Calculated properties

MgCa$_3$O$_4$ (space group P4/mmm); SevenNet-l3i5 (machine-learned potential); mean atomic volume: 13.2 Å³/atom
PtCoFe (space group C2/m), (100) plane strained biaxially by +3%, remaining dimensions unchanged; DFT (LDA); net spin moment: 1.57 Bohr magnetons per atom
CdBr$_2$, 2D form; HSE06@PBE; ionization potential (IP): 8.04 eV
Na5CoO4 (space group No. 31); PBE+U; net spin moment: 0.00 Bohr magnetons per atom
Bi$_3$SbSeTe$_5$ (space group Cm); PBE+D3(BJ); cell length a: 20.13 Å; lattice constant b: 4.312 Å; unit-cell edge length c: 7.479 Å; theoretical density: 7.549 g/cm3; mean NN distance: 3.015 Å; interaxial angle β in the conventional cell: 96.81 degrees
ordered Cd$_{0.2}$Zn$_{0.8}$S (space group R3m), uniaxially strained by +2% along [0001], zero transverse strain; DFT (LDA); directionally averaged hole effective mass (harmonic mean): 0.516 m_0
PdIn (space group P-3m1); TPSS; N(E) within ~0.2 eV of E$_F$: 0.418 states/eV per atom
Fe3Pt3PdNi5 (space group Pm), +1% uniaxial strain along [100]; DFT-PBE; maximum first-shell Fe–neighbour separation r$_{max}$: 2.851 Å; strain averaged over the two transverse directions: -0.316 %